Computed values

MnSrSbF [P4/nmm] (+1.5% uniaxial strain along [001]) was studied in DFT (PBEsol), where its calculated smallest direct gap equals 0.464 eV.